CePO4 in #180 by r2SCAN+U => square root of the c-axis mean-square displacement (MSD) of Ce at 298 K 0.067 Å, u_rms of Ce perpendicular to c at 298 K 0.079 Å, square root of the c-axis mean-square displacement (MSD) of P at 298 K 0.062 Å, u_rms of P perpendicular to c at 298 K 0.085 Å, square root of the c-axis mean-square displacement (MSD) of O at 298 K 0.087 Å, u_rms of O perpendicular to c at 298 K 0.110 Å
Ti3NiIr2InAl2 in Amm2 by r²SCAN => iridium electric field gradient (Vzz) 25.8 ×10²¹ V/m², Ir-site field-gradient asymmetry parameter 0.56
SrNiTeO6 in P312, holes by HSE06 + spin-orbit coupling (remark: The holes are so heavy that they may hop rather than move in bands, which the calculation assumes) => S (300 K, doping 1e+18 cm⁻³) 782 μV K⁻¹, S (300 K, doping 1e+19 cm⁻³) 584 μV K⁻¹, S (300 K, doping 1e+20 cm⁻³) 387 μV K⁻¹, S (300 K, doping 1e+21 cm⁻³) 200 μV K⁻¹
SrCuAs in #194, O_As center by HSE06 => (+/0) donor level above the valence band 0.01 eV, (+/0) donor level below the conduction band 0.53 eV, (0/-) acceptor level above the valence band 0.33 eV, (0/-) acceptor level below the conduction band 0.21 eV
ZrTaRu2 in #225 by r²SCAN => Curie point Tc 60 K, mean-field transition temperature TMF 71 K, Weiss constant θ 71 K
Sc5Co2PdIn2 in P4/mbm by r2SCAN + spin-orbit coupling => magnetocrystalline anisotropy constant 0.33 MJ/m³, magnetocrystalline anisotropy energy 0.20 meV per magnetic atom
Li4GeO4 in Cmcm, holes by HSE06 + spin-orbit coupling => maximum PF/τ at 300 K 18 ×10¹⁰ W/(m K² s), maximum PF/τ at 600 K 35 ×10¹⁰ W/(m K² s), maximum PF/τ at 900 K 39 ×10¹⁰ W/(m K² s)
KNaSmTaO5 in #129, W_Ta center by r2SCAN with HSE06 band edges (remark: 4f levels left out) => (+/0) donor level above the valence band 3.94 eV, (+/0) donor level below the conduction band 1.13 eV, (0/-) acceptor level above the valence band 4.96 eV, (0/-) acceptor level below the conduction band 0.12 eV